Calculated properties

Pt4Pd6LiNi (I4/mmm); GGA-PBEsol (remark: without LO-TO splitting); highest phonon wavenumber at q = 0 (without LO–TO splitting) 449 cm⁻¹
MgSnO3 (magnesium metastannate) (P21/m), -0.8% [010] uniaxial strain; GGA-PBEsol (remark: without LO-TO splitting); highest phonon wavenumber at q = 0 (without LO–TO splitting) 699 cm⁻¹
ScSbO3 (R3m); GGA-PBEsol (remark: without LO-TO splitting); highest phonon wavenumber at q = 0 (without LO–TO splitting) 657 cm⁻¹
ordered Ga0.5Al0.5As0.75Sb0.25 (C2), under biaxial strain of -3% in the (001) plane, other dimensions fixed; GFN1-xTB (tight binding) (remark: without LO-TO splitting); highest phonon wavenumber at q = 0 (without LO–TO splitting) 400 cm⁻¹
MgY2Cu (P4mm); GGA-PBEsol (remark: without LO-TO splitting); highest phonon wavenumber at q = 0 (without LO–TO splitting) 222 cm⁻¹
ordered Ga0.5Al0.5P0.5As0.5 (R3m), uniaxial ε_[0001] = -3%, ε⊥ = 0; HSE (remark: without LO-TO splitting); highest phonon wavenumber at q = 0 (without LO–TO splitting) 457 cm⁻¹
Ba3MgO (Pm-3m); GGA-PBEsol (remark: without LO-TO splitting); highest phonon wavenumber at q = 0 (without LO–TO splitting) 139 cm⁻¹
TiTaNbIr (F-43m), -1.5% biaxial strain in the (001) plane, other dimensions held; HSE (remark: without LO-TO splitting); highest phonon wavenumber at q = 0 (without LO–TO splitting) 273 cm⁻¹
Cu2Si (Immm); GGA-PBEsol (remark: without LO-TO splitting); highest phonon wavenumber at q = 0 (without LO–TO splitting) 295 cm⁻¹
CsNO2 (cesium nitrite) (C2); HSE (remark: without LO-TO splitting); highest phonon wavenumber at q = 0 (without LO–TO splitting) 1420 cm⁻¹
TiSi3Ge4 (Pm); PET-OMat-S (machine-learned potential) (remark: without LO-TO splitting); highest phonon wavenumber at q = 0 (without LO–TO splitting) 442 cm⁻¹
Al7As3Sb4 (R3m); PET-MAD-S 1.6+D3(BJ) (machine-learned potential) (remark: without LO-TO splitting); highest phonon wavenumber at q = 0 (without LO–TO splitting) 376 cm⁻¹
SrIrO6I (P312); r²SCAN (remark: without LO-TO splitting); highest phonon wavenumber at q = 0 (without LO–TO splitting) 674 cm⁻¹
Cu2PbSeTe2 (Cmc21); GGA-PBEsol (remark: without LO-TO splitting); highest phonon wavenumber at q = 0 (without LO–TO splitting) 215 cm⁻¹
BaCuInSi2 (I-4m2); r²SCAN (remark: without LO-TO splitting); highest phonon wavenumber at q = 0 (without LO–TO splitting) 375 cm⁻¹
ZrRhAl2 (P4/mmm); optB88-vdW (remark: without LO-TO splitting); highest phonon wavenumber at q = 0 (without LO–TO splitting) 329 cm⁻¹
Ba2CaF6 (Immm), on the lattice of Ba2PbF6; GGA-PBEsol (remark: without LO-TO splitting); highest phonon wavenumber at q = 0 (without LO–TO splitting) 299 cm⁻¹
FeB-type TiSi (Pnma), +3.38% shear strain between [100] and [010]; HSE (remark: without LO-TO splitting); highest phonon wavenumber at q = 0 (without LO–TO splitting) 478 cm⁻¹
Ca3AlO4F (I4/mcm); r²SCAN (remark: without LO-TO splitting); highest phonon wavenumber at q = 0 (without LO–TO splitting) 795 cm⁻¹
In4Sb3Bi (P-43m), under biaxial strain of +4.5% in the (001) plane, other dimensions fixed; GGA-PBEsol (remark: without LO-TO splitting); highest phonon wavenumber at q = 0 (without LO–TO splitting) 146 cm⁻¹
Heusler MnPd2In, (001) biaxial strain, ε = +1.5%; GGA-PBEsol (remark: without LO-TO splitting); highest phonon wavenumber at q = 0 (without LO–TO splitting) 192 cm⁻¹
InGa3Al3N7 (R3m); GGA-PBEsol (remark: without LO-TO splitting); highest phonon wavenumber at q = 0 (without LO–TO splitting) 815 cm⁻¹
SrSnTe2 (Cm); PET-OMAD-S (machine-learned potential) (remark: without LO-TO splitting); highest phonon wavenumber at q = 0 (without LO–TO splitting) 143 cm⁻¹
RbTlO (R3m); HSE (remark: without LO-TO splitting); highest phonon wavenumber at q = 0 (without LO–TO splitting) 341 cm⁻¹